Formula & Space group & Theory & Volume [Å³/atom] \\
\hline
ordered Sr$_{1.5}$Ca$_{1.5}$Ga$_2$P$_4$ & #5 & HSE06 & 23.7 \\
VTa$_2$Na$_9$Te$_{12}$ & #156 & r2SCAN & 32.0 \\
Mo$_3$Ta$_4$ & #166 & r²SCAN-L & 17.0 \\
Mg5Zr2Ta2 & Immm & PET-OMAD-S (machine-learned potential) & 20.9 \\